{"formula": "CrCuO₂", "sg": "Cmcm", "xc": "B3PW91", "remark": "doubtful: the step to a band edge, which was taken from another method's bands, may not hold here", "computed band gap [eV]": 3.48, "experimental value": "CrCuO2 (R-3m): band gap 3.2 eV"}
{"formula": "Zr₂N", "sg": "P3̄1m", "xc": "rev-vdW-DF2", "computed band gap [eV]": 0.00}
{"formula": "TiSrO₃", "sg": "P2₁/m", "case": "uniaxial ε_[001] = +3%, ε⊥ = 0", "xc": "r²SCAN", "computed band gap [eV]": 4.41, "experimental value": "unstrained TiSrO3 (cubic perovskite): band gap 3.25 eV (indirect)"}
{"formula": "NaAlAsH", "sg": "P63mc", "xc": "HSE", "formation energy [eV per atom]": -0.51}
{"formula": "Mo₂CrTa₃", "sg": "P4/mmm", "xc": "PET-OMat-S (machine-learned potential)", "bulk modulus [GPa]": 218}
{"formula": "CsRb2YI6", "sg": "R3", "xc": "SOGGA", "volume [Å³ per atom]": 51.7}
{"formula": "AlLuY₂O₆", "sg": "R3̄", "xc": "SevenNet-l3i5+D3(BJ) (machine-learned potential)", "elastic constant C44 [GPa]": 49.26, "Poisson's ratio (Hill average)": 0.296, "longitudinal speed of sound in a polycrystal [km/s]": 5.940, "transverse speed of sound in a polycrystal [km/s]": 3.195, "elastic Debye temperature [K]": 463.2}
{"formula": "Sr2CdPAs", "sg": "P21/m", "xc": "GGA-PBEsol", "mean electron effective mass [electron masses]": 0.38}
{"formula": "Ca₄SrO₅", "sg": "C2/m", "xc": "PBEsol+D3(BJ)", "remark": "doubtful", "mean electron effective mass [electron masses]": 0.54}
{"formula": "TiCaO₃", "sg": "R3̄", "xc": "G0W0+BSE", "binding energy of the lowest direct exciton [eV]": 0.952, "energy of the lowest bright exciton [eV]": 4.878, "refractive index at 589 nm with excitons": 2.146, "experimental value": "TiCaO3 (Pnma): refractive index 2.35 (average over directions)"}
{"formula": "CrFeCoPb", "sg": "F-43m", "xc": "r²SCAN", "remark": "doubtful: the cells may be in different spin or electronic states, so their differences needn't come from the stated change", "density of states within about 0.2 eV of the Fermi level [states/eV per atom]": 1.274, "mean Fermi velocity [10⁵ m/s]": 1.722, "spin polarisation near the Fermi level [%]": -37.58, "largest spin moment on one atom [μB]": 2.261}
{"formula": "Sn₂AgYS₄", "sg": "P2/m", "case": "uniaxial strain ε = +2% along [001]", "xc": "GGA-PBEsol", "remark": "without LO-TO splitting", "highest zone-center phonon frequency [cm⁻¹]": 278}
{"formula": "L12 Rh₃Ti", "case": "uniaxial strain ε = +1.5% along [111]", "xc": "HSE03", "computed band gap [eV]": 0.00, "experimental value": "unstrained Rh3Ti (Pm-3m): band gap 0 eV (a metal, no gap)"}
{"formula": "Al₂Ga₂SrBa", "sg": "P4mm", "xc": "GGA-PBEsol", "remark": "without LO-TO splitting", "highest zone-center phonon frequency [cm⁻¹]": 270}
{"formula": "SnLa₃O", "sg": "Pm3̄m", "xc": "GGA-PBEsol", "bulk modulus [GPa]": 78}
{"formula": "ZnGaInO₄", "sg": "R3m", "case": "+1% isotropic strain within the (0001) plane", "xc": "r²SCAN", "mean lattice thermal conductivity at 300 K [W/(m K)]": 20.77, "lattice thermal conductivity across the c axis at 300 K [W/(m K)]": 22.21, "lattice thermal conductivity along the c axis at 300 K [W/(m K)]": 17.90, "mean lattice thermal conductivity at 300 K with a single isotope of each element [W/(m K)]": 21.16}